According to r²SCAN on HSE06 geometries, Lu on Hf's site next to Lu on Hf's site in monoclinic HfO2 in P21/c (charge -1, spin 1/2, about C1 symmetry, nucleus: O with 3 Hf at 2.05 to 2.15 Å, 2.68 Å from the atom with the most spin) (remark: this charge is never the stable one; in a test radical the isotropic part was over 25% off the all-electron value) has an isotropic ¹⁷O hyperfine coupling a of -17.1 MHz and an axial ¹⁷O hyperfine coupling b (A∥ = a + 2b) of -15.4 MHz.